Computed values

rutile-structured TiO2 with Ta-for-Ti substitutions and Ti vacancies (4 and 1, respectively, per 12 f.u.), lowest arrangement found, stress-free, space group Pm, the ideal rutile cell's axes a ≤ b by PBEsol on r2SCAN+rVV10 geometries (remark: not checked against measurements; the rutile cell can't hold a distortion that may lower it) → site-averaged aa component of the O Born effective charge tensor -3.01 e, average Born effective charge of O along the b axis -3.02 e, mean Born effective charge Z*cc of O -3.21 e
Ruddlesden-Popper phase Ca2SnO4, stress-free, space group Pbca, the ideal Ruddlesden-Popper cell's axes a ≤ b by PBEsol on r2SCAN+rVV10 geometries (remark: not checked against measurements) → site-averaged aa component of the O Born effective charge tensor -2.22 e, average Born effective charge of O along the b axis -2.22 e, mean Born effective charge Z*cc of O -2.13 e
TiO2 in the rutile structure with Sn occupying 1 of the Ti sites in 16 formula units, stress-free, space group Fmmm, the ideal rutile cell's axes a ≤ b by PBEsol on r2SCAN+rVV10 geometries (remark: not checked against measurements) → site-averaged aa component of the O Born effective charge tensor -3.05 e, average Born effective charge of O along the b axis -3.05 e, mean Born effective charge Z*cc of O -3.69 e
Sc-doped rutile TiO2 with 2 Sc replacing Ti and 1 O vacancy per 8 formula units, lowest arrangement found, (001) film at -2% biaxial strain, space group Imm2, the ideal rutile cell's axes a ≤ b by PBEsol on r2SCAN+rVV10 geometries (remark: not checked against measurements) → site-averaged aa component of the O Born effective charge tensor -2.76 e, average Born effective charge of O along the b axis -2.76 e, mean Born effective charge Z*cc of O -3.11 e
NaCl-type SrO–BaO superlattice with (111) orientation, 2 and 1 cation planes in turn, stress-free, space group P-3m1, pseudocubic axes a ≤ b ≤ c by PBEsol on r2SCAN+rVV10 geometries (remark: not checked against measurements) → site-averaged aa component of the O Born effective charge tensor -2.56 e, average Born effective charge of O along the b axis -2.56 e, mean Born effective charge Z*cc of O -2.56 e
8-formula-unit perovskite SrTiO3 cell containing 1 Mg and 2 Nb in place of Ti atoms, lowest arrangement found, stress-free, space group P1, pseudocubic axes a ≤ b ≤ c by PBEsol on r2SCAN+rVV10 geometries (remark: not checked against measurements; its symmetry isn't settled) → site-averaged aa component of the O Born effective charge tensor -3.01 e, average Born effective charge of O along the b axis -3.00 e, mean Born effective charge Z*cc of O -2.97 e
Al-doped rutile TiO2 with 2 Al replacing Ti and 1 O vacancy per 16 formula units, lowest arrangement found, (110) film clamped to the lattice of IrO2, space group Cm, the ideal rutile cell's axes a ≤ b by PBEsol on r2SCAN+rVV10 geometries (remark: not checked against measurements; the rutile cell can't hold a distortion that may lower it; for one orientation of the dopants) → site-averaged aa component of the O Born effective charge tensor -2.77 e, average Born effective charge of O along the b axis -2.77 e, mean Born effective charge Z*cc of O -2.98 e
W/N co-substituted anatase TiO2 with 1 W on the Ti sublattice and 2 N on the O sublattice per 8 f.u., lowest arrangement found, stress-free, space group Cm, the ideal anatase cell's axes a ≤ b by PBEsol on r2SCAN+rVV10 geometries (remark: not checked against measurements) → site-averaged aa component of the O Born effective charge tensor -3.59 e, average Born effective charge of O along the b axis -2.90 e, mean Born effective charge Z*cc of O -2.91 e, site-averaged aa component of the N Born effective charge tensor -1.04 e, average Born effective charge of N along the b axis -5.53 e, mean Born effective charge Z*cc of N -2.62 e
perovskite CaTiO3, (110) film at -2% biaxial strain, space group Pnma, pseudocubic axes a ≤ b by PBEsol on r2SCAN+rVV10 geometries (remark: not checked against measurements) → site-averaged aa component of the O Born effective charge tensor -3.11 e, average Born effective charge of O along the b axis -3.11 e, mean Born effective charge Z*cc of O -3.17 e
Al-doped rutile TiO2 with 2 Al replacing Ti and 1 O vacancy per 8 formula units, lowest arrangement found, (110) film strained 50% of the way to the lattice of RuO2, space group Cm, the ideal rutile cell's axes a ≤ b by PBEsol on r2SCAN+rVV10 geometries (remark: not checked against measurements) → site-averaged aa component of the O Born effective charge tensor -2.56 e, average Born effective charge of O along the b axis -2.56 e, mean Born effective charge Z*cc of O -2.99 e
perovskite LaScO3, (111) film at -2% biaxial strain, space group P21/c, pseudocubic axes a ≤ b ≤ c by PBEsol on r2SCAN+rVV10 geometries (remark: not checked against measurements) → site-averaged aa component of the O Born effective charge tensor -2.69 e, average Born effective charge of O along the b axis -2.80 e, mean Born effective charge Z*cc of O -2.80 e
Be-substituted rocksalt MgO (5 Be_Mg per 16-f.u. cell), lowest arrangement found, stress-free, space group P1, pseudocubic axes a ≤ b ≤ c by PBEsol on r2SCAN+rVV10 geometries (remark: not checked against measurements; the rock-salt cell is probably only metastable) → site-averaged aa component of the O Born effective charge tensor -1.94 e, average Born effective charge of O along the b axis -1.94 e, mean Born effective charge Z*cc of O -1.93 e
a (001) superlattice of rutile TiO2 and ZrO2, 7 and 1 cation planes in turn, stress-free, space group Pmna, the ideal rutile cell's axes a ≤ b by PBEsol on r2SCAN+rVV10 geometries (remark: not checked against measurements) → site-averaged aa component of the O Born effective charge tensor -3.00 e, average Born effective charge of O along the b axis -3.00 e, mean Born effective charge Z*cc of O -3.66 e
perovskite-structured GdScO3, (001) film at -3% biaxial strain, space group P21/m, pseudocubic axes a ≤ b by PBEsol on r2SCAN+rVV10 geometries (remark: not checked against measurements) → site-averaged aa component of the O Born effective charge tensor -2.75 e, average Born effective charge of O along the b axis -2.51 e, mean Born effective charge Z*cc of O -2.68 e
Ga-doped rutile TiO2 with 2 Ga replacing Ti and 1 O vacancy per 8 formula units, lowest arrangement found, (101) film clamped to the lattice of SnO2, space group P1, the ideal rutile cell's axes by PBEsol on r2SCAN+rVV10 geometries (remark: not checked against measurements; for one orientation of the dopants) → site-averaged aa component of the O Born effective charge tensor -2.45 e, average Born effective charge of O along the b axis -2.58 e, mean Born effective charge Z*cc of O -3.08 e
TiO2/SnO2 superlattice (rutile phase, (100) stacking), 2 and 2 cation planes in turn, stress-free, space group Pc, the ideal rutile cell's axes by PBEsol on r2SCAN+rVV10 geometries (remark: not checked against measurements) → site-averaged aa component of the O Born effective charge tensor -2.46 e, average Born effective charge of O along the b axis -2.56 e, mean Born effective charge Z*cc of O -2.80 e